When Zn-Si co-doped wurtzite Al0.67Sc0.33N with 4.17% Zn and 4.17% Si on the cation sites (stress-free, one quasi-random Al28Sc16Si2Zn2N48 cell) is calculated with LDA (remark: the same calculation in r2SCAN+rVV10 missed its lab check), the piezoelectric coupling coefficient k_t^2 is 25.3 %.
We ran r²SCAN on F_O in low-density a-InGaZnO4 (5.53 g/cm³) (at an O site originally bonded to Ga at 1.81 Å, Ga at 1.90 Å, In at 2.14 Å) (remark: a learned potential made the glass; not checked against measurements; one site in one model; in a larger cell the conduction band may take its electrons; includes a lasting rearrangement of the glass) and found that its E_c − ε(+1/-1) is -1.03 eV.
We ran transition-state theory on optB88-vdW//r2SCAN+rVV10 on the reaction Mo(NtBu)2(NMe2)2 → C12H29MoN4* + H* (by C-H scission; Mo(NtBu)2(NMe2)2 = bis(tert-butylimido)bis(dimethylamido)molybdenum) on bare Cu(111) (1.48 nm² cell, gas at 10 Pa) (remark: r2SCAN+rVV10 missed its lab check on sticking probabilities; with estimated vibrations) and found that its Arrhenius E_a of the reaction from the adsorbed state at 250 °C is 1.02 eV, its log10 of the first-order rate constant for reaction of the adsorbed species, in s⁻¹, at 250 °C is 3.9, its lg(k_rev/s⁻¹), T = 250 °C is 7.6 and its log10 of the reaction probability per surface collision at 250 °C is -5.6.
When a single interstitial Co atom in a-GeSe2 (charge -1, mean over cells' lowest sites) is calculated with r²SCAN (remark: this method missed its lab check; a learned potential made the glass; the guest binds to a flaw of the glass in some cells; charge or spin leaves the guest in some cells), the minimum interatomic distance to Co is 2.28 Å.
We ran r2SCAN-D4//ωB97X-D3(BJ) on the dissociative (e,2e) ionization of gas-phase SiF(OH)3 to OH⁺ and neutral SiF(OH)2 (remark: not checked against measurements) and found that its thermochemical threshold at 0 K is 18.62 eV.
When an ordered monolayer of the thiol C4H10S (R-SH → RS* + ½ H2, R = butyl) on Ir(111) (clean surface) (3.93 molecules per nm², 1 per cell) is calculated with rev-vdW-DF2 (remark: this kind of calculation missed its lab check; such tilts were far too large), the chain tilt with respect to the substrate normal is 51 degrees.
We ran rev-vdW-DF2 on a 5-layer stack of WS2 in AbA BcB CaC BcB CaC stacking (sites lettered from the bottom, anions in capitals) (remark: not checked against measurements) and found that its vdW gap d_vdW between layers 1 and 2 from the bottom (atomic plane to atomic plane) is 3.051 Å, its vdW gap d_vdW between layers 2 and 3 from the bottom (atomic plane to atomic plane) is 3.050 Å, its vdW gap d_vdW between layers 3 and 4 from the bottom (atomic plane to atomic plane) is 3.050 Å and its vdW gap d_vdW between layers 4 and 5 from the bottom (atomic plane to atomic plane) is 3.051 Å.
We ran B3LYP-D4/C-PCM on the second transition state in the aqueous oxidation of the Si-Si bond of Si(OSiH3)(SiH3)2-SiH3 (a cluster model of silicon under its native oxide) by peracetic acid (3 further explicit waters, etchant at 1 mol/L, multistep oxidation; at this point: Si-O forms, Si-Si breaks, O-O breaks and H transfer) and found that its Si-Si bond distance (bond to the leaving group) is 2.423 Å and its modulus of the imaginary frequency ω_i is 426 cm⁻¹.
When H on Si's site in diamond cubic Si [Fd-3m] (charge +1, H relaxed off the site, like an interstitial beside a vacancy) is calculated with r²SCAN, the H off-centering distance d_off is 1.05 Å.
When the reaction 3 Rh(acac)(CO)2(g) + 2 Si2H6(g) → Rh3Si4(s) + 3 CH3CCH(g) + 3 CH2CO(g) + 6 CO(g) + 9/2 H2(g) + 3 H2O(g) (acac: acetylacetonate) is calculated with r2SCAN+rVV10//rev-vdW-DF2 (remark: this method missed its lab check, putting depositions too far uphill), the electronic energy of reaction is 8.15 eV, the reaction Gibbs energy at 200 °C with all gaseous species at partial pressures of 1 bar is -2.61 eV, the reaction Gibbs energy at 300 °C with all gaseous species at partial pressures of 1 bar is -4.65 eV and the reaction Gibbs energy at 400 °C with all gaseous species at partial pressures of 1 bar is -6.67 eV.
We ran r2SCAN ΔSCF on r2SCAN+rVV10 geometries on an F atom (bonded to 2 Hf of the surface) of reacted XeF2 (split into Xe (with no bond to the surface) and 2 × F (on Hf)) on a-HfO2 (6.7 OH/nm²) (coverage 0.84 per nm²) (remark: its lab check passed, but had no case like this; one small patch, and a learned potential made the glass; other products may be lower) and found that its F 1s XPS binding energy referred to the vacuum level of the surface before adsorption and calibrated to a single measured peak is 688.97 eV.
When FC6H4NH2 adsorbed on amorphous Si3N4 surface with 4.3 NH2 nm⁻² and 4.3 NH nm⁻² (1.16 nm² cell, gas at 10 Pa) is calculated with transition-state theory on r2SCAN+rVV10 (remark: not checked against measurements; one patch of a glass that a learned potential made; the reference surface relaxed to a lower form; the slab has a lower form), the log₁₀ of the equilibrium fractional surface coverage of the undissociated molecule at 250 °C, reactions excluded is -5.6.
When polar orthorhombic ZrO2 (No. 29) with La on 12.5% of cation sites, filling adjacent cation planes perpendicular to the b axis one after another, and compensating vacancies on 3.12% of O sites (stress-free, Zr28La4O62 cell, lowest unconstrained path found for polarization reversal in 32 formula units) is calculated with HSE06 on r2SCAN+rVV10 geometries (remark: not checked against measurements), the ΔE_sw (switching barrier) is 31.2 meV per formula unit.
We ran transition-state theory on HSE06-D3(BJ)//r2SCAN+rVV10 on the etch step (*Ge)(*GeH)(*Si)SiH + H2O(g) → (*Ge)(*GeH)(*Si)Si(OH) + H2(g) (H2O replacing H) on Si0.5Ge0.5(100)-(2×1) surface, each dimer atom capped by one H (at a site where one Si atom starts bonded to H at 1.49, Si at 2.36, Ge at 2.40, Ge at 2.45 Å, 1.22 nm² cell) (remark: r2SCAN+rVV10 missed its lab check on barriers; one random arrangement of the alloy) and found that its log10(rate/s⁻¹) per free site, from the gas at 1 Torr and 25 °C is -20.1, its log10(rate/s⁻¹) per free site, from the gas at 1 Torr and 250 °C is -10.3, its log10(rate/s⁻¹) per free site, from the gas at 1 Torr and 600 °C is -5.0, its log10 of the first-order rate constant in s⁻¹ for reaction of the adsorbed reactant at 25 °C is -13.9 and its log10 of the first-order rate constant in s⁻¹ for reaction of the adsorbed reactant at 250 °C is -2.9.
We ran PBE0-D3(BJ)//ωB97X-D3(BJ) on the gas-phase dissociative electron attachment e⁻ + GeCl3(OtBu) → GeCl2(OtBu)⁻ + Cl (remark: not checked against measurements) and found that its thermochemical threshold at 0 K is 0.48 eV.
We ran HSE06 on SrCdGe [Pnma] (r2SCAN structure, axes b < a < c) (remark: its Fermi surface is small, so slight doping could change this greatly) and found that its (ρ₀λ)_a, constant mean free path is 325 ×10⁻¹⁶ Ω m², its resistivity–mean free path product for transport along b, constant-λ approximation is 236 ×10⁻¹⁶ Ω m², its product of bulk resistivity and electron mean free path for current along c, with constant mean free path is 185 ×10⁻¹⁶ Ω m² and its resistivity times electron mean free path (same λ for all states, from the directional mean of the conductivity) is 236 ×10⁻¹⁶ Ω m².
When O substituting for C neighboring a H interstitial (O_C–H_i) in 4H-silicon carbide [No. 186] (in its lowest form at each charge) is calculated with HSE06 (remark: its two charges lie on unlike sites or axes; it may have changed its form; not checked against measurements), the (+1/-1) charge transition level above the VBM at +2% biaxial strain in the (001) plane is 2.963 eV.
We ran RPBE on rescaled r2SCAN geometries on a free-standing 1.07 nm thick (111) film of nickel monoaluminide (NiAl) [No. 221] (13 atomic layers, both faces Al-terminated, with 7.1 H atoms/nm² adsorbed in an ordered layer on the top face) (remark: this method missed its lab check on elements' work functions) and found that its (Φ_top + Φ_bottom)/2 is 4.00 eV.
We ran PBEsol on rescaled r2SCAN geometries on a free-standing 1.14 nm thick (100) film of metallic rhodium (Rh) [No. 225] (6 atomic layers, with 6.9 F atoms/nm² adsorbed in an ordered layer on the top face, 300 K, current along [011]) (remark: not checked against measurements) and found that its G_ball/W is 18.8 G₀/nm, its Sharvin conductance per unit cross section G_Sh/A is 1.29 ×10¹⁵ S/m², its area-normalized ballistic conductance relative to bulk is 0.553, its σ/σ_bulk in the constant relaxation time approximation with τ = τ_bulk is 0.380 and its ballistic conductance relative to the clean film along the same crystal direction is 0.687.
We ran scalar-relativistic ωB97M-V on an isolated pair of neutral Ca and Hf atoms (lowest electronic state found, relative to the separate atoms) (remark: not checked against measurements) and found that its interaction energy at a separation of 0.3 Å is 8239.8 eV, its interaction energy at a separation of 0.35 Å is 5491.2 eV, its interaction energy at a separation of 0.4 Å is 3769.6 eV, its interaction energy at a separation of 0.45 Å is 2630.6 eV, its interaction energy at a separation of 0.5 Å is 1877.3 eV and its interaction energy at a separation of 0.6 Å is 1028.4 eV.
When gas-phase SiBr2I fragmenting into SiBrI and atomic bromine is calculated with B2GP-PLYP-D3(BJ)//ωB97X-D3(BJ) (remark: not checked against measurements), the BDE(0 K) is 2.26 eV.
We ran r2SCAN+rVV10 on ZrCl4 on NH-covered TiN(111) (θ = 1 ML NH, next-layer N sites) (coverage 1.08 per nm², intact) (remark: an idealized termination) and found that its energy cost of deforming the surface to its adsorbed geometry is 1.03 eV, its deformation energy of the adsorbate is 3.21 eV, its interaction energy (E_int) of the distorted fragments, adsorbate and surface is -5.97 eV, its adsorption energy contribution from nonlocal vdW correlation is -0.67 eV, its ΔZPE of adsorption is 0.02 eV and its ω_max of the adsorbate (harmonic) is 306 cm⁻¹.
When an In atom (neighbours O at 2.06, 2.10, 2.15, 2.18 and 2.21 Å; nearest metal Zn at 3.07 Å; 4.63 Å from the defect) at an O vacancy holding one H (charge 0; as H on metal; the missing O was bonded to 2 In and 2 Zn; nearest metals Zn at 1.9 Å, In at 2.0 Å, Zn at 2.0 Å, In at 2.5 Å and In at 3.5 Å) in amorphous indium gallium zinc oxide with an atomic ratio of In:Ga:Zn = 2:1:3 is calculated with r²SCAN (remark: a learned potential made the glass; it may ionize in a larger cell; this form is never the stable one in HSE06), the spin-up minus spin-down s-electron count in the atomic PAW sphere is 0.003 electrons, the p-orbital spin population in the atom's PAW sphere is 0.000 electrons and the d-orbital spin population in the atom's PAW sphere is 0.000 electrons.
When gaseous TiCl(NMe2) (name: chloro(dimethylamido)titanium) is calculated with ωB97M-V//ωB97X-D3(BJ), the cation energy change on optimisation from the neutral molecule's geometry is -0.19 eV.
When a single interstitial Ga atom in a-Ta36Si14N50 (relaxed from the largest voids, mean over sites) is calculated with r²SCAN (remark: a learned potential made the glass), the Ga Bader charge in the transition state for the lowest-barrier migration hop is 1.07 e, the volume enclosed by the zero-flux surfaces around Ga at the lowest-barrier hop's saddle point is 11.5 Å3, the atomic magnetic moment of Ga at the saddle of the minimum-barrier hop is 0.0 μ_B and the nearest-neighbor distance of Ga at the saddle point of the lowest-barrier hop is 1.88 Å.
When gaseous BFCl2 (name: dichlorofluoroborane) is calculated with binary-encounter-Bethe (BEB) theory on Hartree-Fock orbitals with an ωB97M-V threshold (remark: not checked against measurements), the electron-impact total ionization cross section (TICS) at 200 eV is 6.47 Å², the electron-impact total ionization cross section (TICS) at 500 eV is 3.88 Å² and the electron-impact total ionization cross section (TICS) at 1000 eV is 2.37 Å².
We ran ωB97M-V//ωB97X-D3(BJ) on the gas-phase dissociation GaMe3(PMe3)⁺ → GaMe2(PMe3)⁺ + CH3 (remark: not checked against measurements) and found that its dissociation energy at 0 K is 0.39 eV.
When the reaction Ru(C6H6)(chd·H)* + H2 → RuH(C6H6)(chd·H)* + H* (with that H on an atom that held the fragment, and then RuC12H16 leaves to the gas) on amorphous SiO2 with 4.1 OH per nm², carrying the product of O-H* + Ru(C6H6)(chd) → O-Ru(C6H6)(chd·H)* (1.45 nm² cell, gas at 10 Pa) is calculated with transition-state theory on optB88-vdW//r2SCAN+rVV10 (remark: not checked against measurements; one patch of a glass that a learned potential made; the precursor's own reaction is doubtful; the reference surface relaxed to a lower form; the slab has a lower form; with estimated vibrations), the Arrhenius activation energy of the gaseous product's desorption step, 250 °C is 1.51 eV and the log10 k_des (k_des in s⁻¹) for the gaseous product at 250 °C is 4.6.
When the aqueous cleavage of the Ge-Si bond of Ge(SiH3)(OH)2-SiH3 (a cluster model of SiGe) by HF2⁻ (1 further explicit water, etchant at 1 mol/L, associative path) is calculated with ωB97M-V/SMD//B3LYP-D4 (remark: this method missed its lab check; rough, as its top isn't a saddle; with so few waters the separated reactants lie too high, so the etchant seems too reactive; ωB97M-V's barriers for Ge and SiGe are far above those from measured etch rates), the maximum Gibbs energy rise from the reactants or any minimum to a later transition state at 25 °C is 129.8 kJ mol⁻¹, the log₁₀(k_TST/s⁻¹) per bond (25 °C, [etchant] = 1 M) is -9.9 and the base-10 logarithm of the second-order rate constant per bond in L/(mol·s) from the Eyring equation at 25 °C and infinite dilution is -9.9.
We ran r²SCAN on layered hexagonal phase of Al0.75Sc0.25N with a lanthanum cation fraction of 16.7%, constrained to stay flat (clamped to the wurtzite phase's (0001) plane at +2% biaxial strain, one quasi-random Al28Sc12La8N48 cell) (remark: not checked against measurements) and found that its energy relative to the wurtzite film is 225.7 meV per formula unit.
When the reaction OH* + PhCOOH → C7H5O2* + H2O (PhCOOH = benzoic acid) on amorphous Al2O3 with 7.2 OH per nm² (1.11 nm² cell, gas at 10 Pa) is calculated with transition-state theory on HSE06-D3(BJ)//r2SCAN+rVV10 (remark: r2SCAN+rVV10 missed its lab check on sticking probabilities; a lower path may exist; an unconfirmed saddle; includes a surface proton's move; one patch of a glass that a learned potential made; other bonds change too; the slab has a lower form; with estimated vibrations), the log10 of the net rate per site in s⁻¹ at 150 °C, ignoring competing reactions is 4.4, the log10 of the net rate per site in s⁻¹ at 250 °C, ignoring competing reactions is 4.3, the log10 of the net rate per site in s⁻¹ at 350 °C, ignoring competing reactions is 4.3 and the log10 of the net rate per site in s⁻¹ at 450 °C, ignoring competing reactions is 4.2.
We ran transition-state theory with Eckart tunneling on PW6B95-D3(BJ)//ωB97X-D3(BJ) on the gas-phase reaction Ru(EtCp)(dmpd) + Si(OH)4 → Ru(OSi(OH)3)(EtCp) + Hdmpd (second reactant: a molecular model of a silanol, in a model with no Si-H; surface modeled: silica; Hdmpd: 2,4-dimethyl-1,3-pentadiene, dmpd: 2,4-dimethylpentadienyl) (remark: not checked against measurements; part of the path wasn't followed, so the barrier may be higher) and found that its log10 k at 100 °C (high-pressure limit, k in cm³ molecule⁻¹ s⁻¹) is -26.9, its log10 k at 200 °C (high-pressure limit, k in cm³ molecule⁻¹ s⁻¹) is -23.8, its log10 k at 300 °C (high-pressure limit, k in cm³ molecule⁻¹ s⁻¹) is -22.5 and its log10 k at 400 °C (high-pressure limit, k in cm³ molecule⁻¹ s⁻¹) is -21.5.